chlorine substituting for oxygen in amorphous InGaZnO₄ with a low density of 5.53 g/cm³, at an O site originally bonded to Ga at 1.87 Å, In at 2.11 Å, In at 2.24 Å, In at 2.42 Å by HSE06 (relaxed in HSE06) (remark: a learned potential made the glass; not checked against measurements; one site in one model; includes a lasting rearrangement of the glass) -> (+/−) defect level below the bottom of the conduction band -0.48 eV